crystal & case & functional & remark & H-H distance in the transition state (breaking bond) [Å] & magnitude of the transition state's imaginary frequency (rigid slab) [cm-1] & net Bader charge on the adsorbate in the transition state [e] & zero-point correction to the forward barrier [eV] \\
\hline
H₂(ads) → 2 H(ads) on Si-terminated tetragonal WSi₂(112), N precoverage 9.6 nm⁻² & surface cell area 1.24 nm² & rev-vdW-DF2 & the layer has a lower arrangement that the search missed; the surface itself rearranges; counts from the reactant's rearranged layer; the top may be too high, as its layer is in a higher form than the reactant's; may include a further rebuilding of the surface & 1.10 & 1310 & -0.41 & -0.01 \\
H₂* → 2 H* over hfac-covered Rh(211) at an hfac density of 2.2 nm⁻² & 1.78 nm² cell, hfac: hexafluoroacetylacetonate & rev-vdW-DF2 & the search may have missed a lower arrangement of the layer & 1.08 & 545 & 0.02 & -0.07 \\